Computed values

Pca2_1 Hf0.5Zr0.5O2 (111) slab in vacuum (5 cation layers), polar axis c, Hf and Zr in alternate planes, at -1.5% biaxial strain, with 1 × (OH⁻ added on the positive face and H⁺ added on the negative face) per 44 Å² cell; r²SCAN+rVV10 (remark: not checked against measurements); mean cation q_Bader (cation layer 1 from the +P face) 2.65 e; mean cation q_Bader (cation layer 2 from the +P face) 2.67 e; mean cation q_Bader (cation layer 3 from the +P face) 2.67 e; mean cation q_Bader (cation layer 4 from the +P face) 2.67 e; mean cation q_Bader (cation layer 5 from the +P face) 2.64 e
Pca2_1 HfO2 (101) slab in vacuum (5 cation layers), polar axis ∥ c, adsorbate-free; r²SCAN+rVV10 (remark: not checked against measurements; it may have no barrier to the lower form; only metastable); mean cation q_Bader (cation layer 1 from the +P face) 2.54 e; mean cation q_Bader (cation layer 2 from the +P face) 2.62 e; mean cation q_Bader (cation layer 3 from the +P face) 2.66 e; mean cation q_Bader (cation layer 4 from the +P face) 2.65 e; mean cation q_Bader (cation layer 5 from the +P face) 2.59 e
a free-standing (100) film of 4 cation layers cut from non-polar orthorhombic (Pbcn) ZrO2, indexed on a 5.0 × 5.6 × 5.2 Å cell, bare; r²SCAN+rVV10 (remark: not checked against measurements; the Pbcn crystal isn't quite a minimum; the film left that phase as it relaxed, and what it became depends on the search); avg. cation Bader charge, cation layer no. 1 from surface, avg. of both faces 2.58 e; avg. cation Bader charge, cation layer no. 2 from surface, avg. of both faces 2.66 e